First-principles data

Calculations on an ordered alloy with gallium at a site fraction x = 1/4 on the indium sublattice of indium monophosphide (F-43m, cubic) (neutral In3GaP4 supercell, space group P-43m, uniaxial tension along [111], all other stress components relaxed) with r2SCAN yield a separation of the gallium–phosphorus neighbours most extended by the load at 0% applied tensile strain of 2.397 Å, a separation of the gallium–phosphorus neighbours most extended by the load at 1% applied tensile strain of 2.412 Å, a separation of the gallium–phosphorus neighbours most extended by the load at 2.5% applied tensile strain of 2.436 Å, a separation of the gallium–phosphorus neighbours most extended by the load at 5% applied tensile strain of 2.483 Å, a separation of the gallium–phosphorus neighbours most extended by the load at 7.5% applied tensile strain of 2.539 Å and a separation of the gallium–phosphorus neighbours most extended by the load at 10% applied tensile strain of 2.606 Å.